Calculated properties

- the gas-phase reaction CH2CHCHO → CH2CH + HCO: RPBE//PBE0-D3(BJ) (remark: not checked against measurements) reaction enthalpy at 298 K 368.2 kJ/mol
- gas-phase reaction Ti(NEt2)4 → TiH(NEt2)3 + EtN=CHMe: ωB97M(2)//PBE0-D3(BJ) (remark: not checked against measurements) reaction enthalpy at 298 K 160.6 kJ/mol
- the gas-phase reaction Fe(acac)3 + HF → FeF(acac)2 + Hacac, acac: acetylacetonato: ωB97M-V//PBE0-D3(BJ) (remark: not checked against measurements; a ground state's spin is unsure) reaction enthalpy at 298 K 11.7 kJ/mol, Gibbs energy of reaction at 298 K and 1 bar -7 kJ/mol, Gibbs energy of reaction at 500 K and 1 bar -21 kJ/mol, Gibbs energy of reaction at 700 K and 1 bar -34 kJ/mol
- gas-phase reaction CH3CH(CH3)CH(CH3)CH3 → CH3CH(CH3)CHCH3 + CH3: PBE0-D3(BJ) (remark: not checked against measurements) reaction enthalpy at 298 K 349.4 kJ/mol, reaction entropy at 298 K and 1 bar 191 J/(mol K)
- the gas-phase reaction Si(NEtMe)4 → Si(NHMe)(NEtMe)3 + C2H4: ωB97M(2)//PBE0-D3(BJ) (remark: not checked against measurements) reaction enthalpy at 298 K 83.9 kJ/mol
- gas-phase reaction GaCl2(OMe) → GaHCl2 + HCHO: ωB97M(2)//PBE0-D3(BJ) (remark: not checked against measurements) reaction enthalpy at 298 K 127.1 kJ/mol
- the gas-phase reaction MoF6 + SiH(NH2)3 → MoHF5 + SiF(NH2)3, second reactant: a molecular model of a hydride on nitride; surface modeled: silicon nitride: PBE0-D3(BJ)//ωB97X-D3(BJ) (remark: not checked against measurements) reaction enthalpy at 298 K -47.3 kJ/mol
- the gas-phase reaction Al(C2H5)Br2 → Al(CH2)Br2 + CH3: ωB97M(2)//PBE0-D3(BJ) (remark: not checked against measurements) reaction enthalpy at 298 K 355.2 kJ/mol
- the gas-phase reaction Hf(OMe)3(OtBu) → Hf(OH)(OMe)3 + Me2C=CH2: PBE0-D3(BJ) (remark: not checked against measurements) reaction enthalpy at 298 K 75.6 kJ/mol, reaction entropy at 298 K and 1 bar 206 J/(mol K)
- gas-phase reaction Al(C2H5)2(dmap) → Al(CH3N(CH3)CHCH(CH3)O)(C2H5) + C2H6, dmap: 1-dimethylamino-2-propoxide: RPBE//PBE0-D3(BJ) (remark: not checked against measurements) reaction enthalpy at 298 K 101.9 kJ/mol
- insertion reaction SiH$_2$Cl$_2$ + SiF$_2$ → SiHCl$_2$SiHF$_2$ in the gas phase: PW6B95-D3(BJ)//ωB97X-D3(BJ) reaction enthalpy at 298 K -113.5 kJ/mol
- ZrCl$_4$ + Si$_2$H$_6$ → ZrHCl$_3$ + SiH$_3$SiH$_2$Cl (gas-phase ligand exchange): ωB97M-V//ωB97X-D3(BJ) (remark: not checked against measurements) reaction enthalpy at 298 K 108.9 kJ/mol, Gibbs energy of reaction at 100 °C and 1 bar 97.9 kJ/mol, Gibbs energy of reaction at 200 °C and 1 bar 94.8 kJ/mol, Gibbs energy of reaction at 300 °C and 1 bar 91.8 kJ/mol, Gibbs energy of reaction at 400 °C and 1 bar 88.6 kJ/mol
- formation of Al(N(CH3)2)Cl2 and SiH3Cl from AlCl3 and SiH3N(CH3)2 by gas-phase ligand exchange: PW6B95-D3(BJ)//ωB97X-D3(BJ) (remark: not checked against measurements) reaction enthalpy at 298 K 9.5 kJ/mol
- the gas-phase reaction Ti(CH3)2Cp2 → Ti(CH3)Cp2 + CH3: PBE0-D3(BJ) reaction enthalpy at 298 K 165.7 kJ/mol, reaction entropy at 298 K and 1 bar 180 J/(mol K)
- gas-phase reaction Zn(C2H5)(acac) → Zn(acac) + C2H5, acac: acetylacetonate: ωB97M(2)//PBE0-D3(BJ) (remark: not checked against measurements) reaction enthalpy at 298 K 288.0 kJ/mol
- the gas-phase reaction AsH2(tBu) + HF → AsH(tBu)F + H2: CCSD(T)//PBE0-D3(BJ) reaction enthalpy at 298 K 8.5 kJ/mol
- the gas-phase oxidative addition MoHCp(CO)2 + SiH4 → MoH2(SiH3)Cp(CO)2: PW6B95-D3(BJ)//ωB97X-D3(BJ) (remark: the same calculation in ωB97M-V missed its lab check on transition metals' reaction enthalpies; the bond is only partly broken in the product) reaction enthalpy at 298 K -140.9 kJ/mol
- gas-phase reaction SiH2I2 → SiHI + HI: RPBE//PBE0-D3(BJ) (remark: not checked against measurements) reaction enthalpy at 298 K 223.2 kJ/mol
- the gas-phase reaction Rh(MeCp)(chd) → Rh(cyclo[CH2CHCHCHCHCH]) + cyclo[C(CH3)CHCH2CHCH], chd: 1,3-cyclohexadiene: CCSD(T)//PBE0-D3(BJ) (remark: not checked against measurements; a ground state's spin is unsure) reaction enthalpy at 298 K 366.2 kJ/mol
- gas-phase reaction SiCl3OCH(CH2N(CH3)2)(CH3) → CH3N(CH3)CH2C(CH3)O + SiHCl3: ωB97M(2)//PBE0-D3(BJ) (remark: not checked against measurements) reaction enthalpy at 298 K 177.1 kJ/mol
- the gas-phase ligand exchange Ni(EtCp)2 + AlH3 → NiH(EtCp) + AlH2(EtCp): PW6B95-D3(BJ)//ωB97X-D3(BJ) (remark: not checked against measurements) reaction enthalpy at 298 K 76.0 kJ/mol
- gas-phase reaction Si5H12 + H2O → Si(SiH3)3(OH) + SiH4: PBE0-D3(BJ) (remark: not checked against measurements) reaction enthalpy at 298 K -28.6 kJ/mol, reaction entropy at 298 K and 1 bar 10 J/(mol K)
- the gas-phase reaction OCHNCO → NHCO + CO: RPBE//PBE0-D3(BJ) (remark: not checked against measurements) reaction enthalpy at 298 K 10.3 kJ/mol
- gas-phase reaction Ru(cymene)(chd) → Ru(chd) + cymene, chd: 1,3-cyclohexadiene, cymene: p-cymene: r²SCAN-D4//PBE0-D3(BJ) (remark: not checked against measurements) reaction enthalpy at 298 K 318.7 kJ/mol
- gas-phase reaction Al(CH3)2I → Al(CH3)2 + I: ωB97M(2)//PBE0-D3(BJ) (remark: not checked against measurements) reaction enthalpy at 298 K 366.9 kJ/mol
- gas-phase reaction cyclo[CH(SiCl3)CHCHCHCH] → Cp + SiCl3: optB88-vdW//PBE0-D3(BJ) (remark: not checked against measurements) reaction enthalpy at 298 K 286.6 kJ/mol
- gas-phase formation of Rh(SiH3)(PF3)2 and HCl from RhCl(PF3)2 and SiH4 by silylation: CCSD(T)//ωB97X-D3(BJ) (remark: not checked against measurements) reaction enthalpy at 298 K 47.5 kJ/mol
- gas-phase reaction SnCl3(OEt) → SnCl3(OH) + C2H4: ωB97M(2)//PBE0-D3(BJ) (remark: not checked against measurements) reaction enthalpy at 298 K 61.0 kJ/mol
- the gas-phase protolysis SiHCl3 + (CH3)3CNH2 → SiCl3NHC(CH3)3 + H2: CCSD(T)//ωB97X-D3(BJ) reaction enthalpy at 298 K -65.9 kJ/mol
- gas-phase protolysis Si(CH3)3(N(CH3)2) + HCOOH → Si(CH3)2(N(CH3)2)(OCHO) + CH4: CCSD(T)//ωB97X-D3(BJ) reaction enthalpy at 298 K -121.9 kJ/mol
- gas-phase reaction InEt2(hmds) + HF → InEt2F + SiMe3(NHSiMe3), hmds: bis(trimethylsilyl)amido: PBE0-D3(BJ) (remark: not checked against measurements) reaction enthalpy at 298 K -43.2 kJ/mol, reaction entropy at 298 K and 1 bar 57 J/(mol K)
- gas-phase reaction HfMe4 + HF → HfMe3F + CH4: r²SCAN-D4//PBE0-D3(BJ) reaction enthalpy at 298 K -242.7 kJ/mol